Within vdW-DF-C09, the point defect V_Na^{0} in NaCdSb (sodium cadmium antimonide) (space group Pnma) (24 atoms per supercell, pure elements as reference) (remark: doubtful: it includes the strain energy of another functional's geometry) is found to have a formation energy E_f of 1.6 eV.
The (010) face of HfTa2C3 (hafnium tantalum carbide) (space group Immm) (thickness t = 9.0 Å) was studied in r²SCAN, where its mean density of states in a window of roughly ±0.2 eV centred on E_F equals 0.192 states/eV per atom.
Within PW91, Na3As-type rubidium antimonide (0001) (thickness t = 22.3 Å) (remark: doubtful: it includes the strain energy of another functional's geometry) is found to have a surface formation energy of 0.2 J m⁻².
Within GGA-PBEsol, FeB-type titanium monosilicide (100) (thickness t = 6.5 Å) (remark: doubtful) is found to have a WF of 3.0 eV.
Within PET-OMat-S (machine-learned potential), RbBSe3 (001) (space group P21/c) (thickness t = 8.9 Å) is found to have a surface formation energy of 0.2 J m⁻².
Within LDA, a 2D form of Ge2Sc2Se5 (space group P-3m1) (1 monolayer) is found to have an energy of cleavage of 0.2 J m⁻².
Within GGA-PBEsol, Co3Ti3Si2Ge (space group P-6) is found to have an enthalpy of formation of -0.8 eV atom⁻¹.
A 2D form of Sn2Si2S4TeSe3 was studied in GGA-PBE, where its alloy formation energy referenced to the corresponding SnSiS2Se2 and SnSiS2Te2 sheets equals 7.248 meV/atom.
Sc2Ge2Se2S3 (space group P3m1) was studied in PET-OMat-S (machine-learned potential) (remark: doubtful: it includes the strain energy of another functional's geometry), where its enthalpy of mixing ΔH_mix from the P-3m1 end members Sc2Ge2Se5 and Sc2Ge2S5 equals 11.34 meV/atom.
The (001) surface of TiVSi4 (space group P2/c) (11.5 Å film) was studied in LDA, where its mean density of states in a window of roughly ±0.2 eV centred on E_F equals 0.539 states/eV per atom.
A neutral Nb vacancy (15-fold site) in Nb5Si3 (space group P63/mcm) (32-atom cell, Nb-rich) was studied in GGA-PBE, where its formation energy E_f equals 2.9 eV.
The point defect Sb_Se (next to 3 In) in ordered In0.5Ga0.5Se (space group R3m) (1/14 substitution) was studied in PET-MAD-S 1.6+D3(BJ) (machine-learned potential), where its ΔE_sub equals 2.0 eV.
dhcp palladium (0001) (thickness t = 6.8 Å) was studied in GGA-PBEsol, where its mean nearest-neighbour (NN) spacing equals 2.733 Å, its film thickness measured between the outermost atomic centers equals 4.484 Å and its minimum atomic pair distance r_min equals 2.733 Å.
Within r²SCAN, Nb2Al2Sr3BaO12 (space group I4mm) is found to have an enthalpy of formation of -3.2 eV atom⁻¹.
Re substituting for Mo (site 3 of 3) in WMo3S7Se (space group P3m1) (16.7% Re) was studied in GGA-PBE (remark: doubtful), where its net spin magnetic moment per cell equals 0.456 μB and its maximum local spin moment equals 0.440 μB.
Within LDA, ordered Ta0.5Nb0.5C (space group P-6m2) is found to have a lattice parameter a of 3.672 Å and a c of 4.365 Å.
Within vdW-DF-cx, the (0001) surface of Cu3Sn (space group P63/mmc) (6.4 Å film) (remark: doubtful) is found to have a mean density of states in a window of roughly ±0.2 eV centred on E_F of 0.405 states/eV per atom.
As measured, Pb (Fm-3m) has a work function of 3.94 eV (contact potential). Within GGA-PBE, hcp metallic lead (0001) (space group P63/mmc) (thickness t = 11.7 Å) is found to have a WF of 3.8 eV.
InAlAsBi (space group P3m1) was studied in B3LYP, where its theoretical widest band gap in the vicinity of the Fermi level equals 0.733 eV and its theoretical electronic gap between occupied and empty levels equals 0.733 eV.
NbWS4 (niobium tungsten sulfide) (space group Cm) was studied in PBE+D3(BJ), where its lattice parameter a equals 11.92 Å, its unit cell dimension b equals 3.230 Å, its c equals 5.611 Å, its density equals 6.308 g/cc, its mean nearest-neighbour (NN) spacing equals 2.417 Å and its angle β between the conventional lattice vectors a and c equals 99.18 degrees.
Within GGA-PBEsol, ordered Hf0.5Ti0.5O2 (space group P-421m) is found to have a theoretical lowest direct band-gap energy E_dir of 2.284 eV.
The point defect As_Al^{0} (next to 3 As and 1 Sb) in Al5PAs2Sb2 (space group Cm) (30 atoms per supercell, pure elements as reference) was studied in GGA-PBEsol (remark: doubtful: it includes the strain energy of another functional's geometry), where its formation energy E_f equals 1.9 eV.
MoWGe2Si2 (space group P4mm) was studied in GGA-PBE, where its enthalpy of formation equals -0.2 eV atom⁻¹.
intermetallic BiPd (10-10) (space group P63/mmc) (thickness t = 7.4 Å) was studied in GGA-PBE, where its WF equals 4.3 eV.